Calculated properties

formula  symmetry  case  theory  remark  result
gaseous SiCpMe2  -  name: (cyclopentadienyl)dimethylsilicon  ωB97X-D3(BJ)  -  length of the shortest bond between central Si and ligand C 1.875 Å; longest centre–ligand distance r<sub>max</sub>(Si–C) 3.570 Å; angle subtended at Si by two C atoms 111 deg; smallest angle between the Si–C and Si–Cp vectors 87 deg; maximum C–Si–Cp angle 119 deg
dissociative ionization of gaseous CH<sub>2</sub>ClCH<sub>2</sub>Cl by electron impact to give rearranged CH<sub>2</sub>ClCH<sub>2</sub>⁺, neutral Cl and 2 outgoing electrons  -  parent molecule: 1,2-dichloroethane  CCSD(T)//ωB97X-D3(BJ)  -  thermochemical threshold at 0 K 11.21 eV
O vacancy near the interface of amorphous Al<sub>2</sub>O<sub>3</sub> on cubic bixbyite In<sub>2</sub>O<sub>3</sub>(001)  -  7.3 Å into the bixbyite In2O3 from interface 1, total charge +1, reaction: H in the O vacancy → the vacancy + H on a nearby anion  HISS + transition-state theory with a kT/h prefactor  one path at one site in one model; not checked against measurements  order of magnitude, log10(k/s⁻¹), of the forward rate with zero-point vibrational energy correction at 125 °C -11.3; order of magnitude, log10(k/s⁻¹), of the forward rate with zero-point vibrational energy correction at 400 °C -1.2; log10 of the backward rate constant in s⁻¹, including ZPE correction, at 125 °C 5.2; log10 of the backward rate constant in s⁻¹, including ZPE correction, at 400 °C 8.6
combined attack of H<sub>3</sub>PO<sub>4</sub> and H<sub>3</sub>O⁺ on a Si(OSiH<sub>3</sub>)<sub>3</sub>-OH cluster representing SiO<sub>2</sub> with Si–O bond rupture in aqueous medium  -  associative reaction path, 1 M etchant as a preformed complex, 3 added explicit waters  LC-ωPBE-D3(BJ)/SMD//B3LYP-D4  this method missed its lab check; the change with temperature is unreliable  log10 of the Eyring rate constant per bond (s⁻¹) at 80 °C and 1 M preassociated etchant 3.3; log10 of the Eyring rate constant per bond (s⁻¹) at 160 °C and 1 M preassociated etchant 3.1
conversion of surface-bound Al(CH<sub>3</sub>)<sub>3</sub> and WF<sub>6</sub> into surface-bound Al(CH<sub>3</sub>)<sub>3</sub>F and WF<sub>5</sub> on W(110)  -  -  rev-vdW-DF2  this method missed its lab check; an adsorbed state has a lower form, perhaps behind a barrier; no saddle, as the path falls straight to the products; further bonds break past the saddle; the top lies below the separated reactants or products  E<sub>a</sub> along the proposed path (from separately adsorbed reactants) -0.75 eV
amorphous In-Ga-Zn-O (In:Ga:Zn = 10:1:1)  -  O atom (bonded to 3 In and 1 Zn; 3.58 Å from the defect) at interstitial H (charge +1; as a hydroxyl; nearest metals In at 2.5 Å, In at 2.6 Å, In at 2.7 Å, In at 2.9 Å and In at 3.1 Å)  LAK on r2SCAN geometries  such values missed their lab check; a learned potential made the glass; includes a lasting rearrangement of the glass  ¹⁷O C_Q -1.89 MHz
Co(0001) (clean surface)  -  reaction Ru(EtCp)2 → C14H17Ru* + H* (by C-H scission; Ru(EtCp)2 = bis(ethylcyclopentadienyl)ruthenium) at a full inhibitor layer of ethanol (bound by EtOH → C2H5O* + ½ H2; 5.4 per nm²), 1.47 nm² supercell  r2SCAN+rVV10  not checked against measurements; a product has no bond to the surface, and might desorb; the inhibitors move aside, over an unknown barrier  final-state energy with products adsorbed, relative to reactants at infinite separation 1.49 eV
(01-12) surface of α-AlF<sub>3</sub> at its hexacoordinate site  -  ligand transfer F* + BCl3 → Cl* + BFCl2, which hands Cl to a top Al atom (originally bonded to 6 F; already with 2 Cl in place of as many F), 1.92 nm² surface cell  r2SCAN+rVV10  not checked against measurements; a state may be metastable  E<sub>rxn</sub> for the most stable form of the surface found, isolated reactants to isolated products 0.73 eV
MgO  Fm-3m  N on O's site next to interstitial H, in its lowest form at each charge  DD-r2SCAN  not checked against measurements  minimum principal component of the elastic dipole tensor for q = 0 (positive = expansive) 2.3 eV; P<sub>2</sub> (q = 0), elastic dipole tensor eigenvalue with P<sub>1</sub> ≤ P<sub>2</sub> ≤ P<sub>3</sub> (positive for expansion) 7.7 eV; P<sub>1</sub> in the 0 charge state (elastic dipole principal values ordered P<sub>1</sub> ≥ P<sub>2</sub> ≥ P<sub>3</sub>, positive for dilatation of the crystal) 7.7 eV
amorphous In-Ga-Zn oxide (In:Ga:Zn = 2:2:1)  -  O atom (bonded to 2 In and 1 Ga; 3.88 Å from the defect) at interstitial H (charge -1; as H on metal; nearest metals Zn at 1.8 Å, In at 1.8 Å, Ga at 2.5 Å, Ga at 3.1 Å and In at 3.2 Å)  LAK on r2SCAN geometries  such values missed their lab check; a learned potential made the glass; usually not the lowest form at this charge  ¹⁷O C_Q 4.50 MHz
hexagonal YMgTl  #189  after r2SCAN structural relaxation  LAK  -  average Fermi velocity 4.75 ×10⁵ m/s
the aqueous cleavage of the Si-O bond of Si(OSiH3)2(CH3)-OSiH3 (a cluster model of a low-k organosilicate) by water (helped by NH4⁺)  -  3 further explicit waters, etchant at 1 mol/L, associative path  r2SCAN-D4/SMD//B3LYP-D4  this method missed its lab check; the change with temperature is unreliable  log10 of the reaction rate per bond in 1/s from the Eyring equation at 80 °C with 1 M etchant -4.6
atomic Ti adsorbed on Si-terminated C54-TiSi2(111)  -  -  rev-vdW-DF2  this method missed its lab check  formation energy relative to Ti(s) -0.23 eV
HBr on the pristine bixbyite In<sub>2</sub>O<sub>3</sub> (111) surface  -  molecularly adsorbed at 0.56 per nm²  ωB97M-V//r2SCAN+rVV10  not checked against measurements; at best metastable, as a reacted form is lower in r2SCAN+rVV10  ΔE<sub>ads</sub> (negative means binding) -0.49 eV
*N<sub>2</sub>H<sub>4</sub> → *NH<sub>2</sub>NH + *H on Mo(110) predosed with fluorine to 10.7 atoms nm⁻²  -  surface cell area 1.12 nm²  harmonic transition-state theory on rev-vdW-DF2  this method missed its lab check on clean surfaces' barriers; the layer has a lower arrangement that the search missed; the layer rearranges into a higher form than its reference, and a lower one may exist; any barrier to entering the layer is left out  log10 γ (reaction probability per gas-phase collision with the surface, no blocking by the layer, 300 °C) 0.0
gas-phase ion-pair formation e⁻ + Ni(CO)3(CNMe) → Ni(CO)3⁺ + CNMe⁻ (as loosely held pieces) + e⁻  -  CNMe: methyl isocyanide  B2GP-PLYP-D3(BJ)//ωB97X-D3(BJ)  not checked against measurements; the double hybrid and the other functionals disagree  thermochemical threshold at 0 K 11.61 eV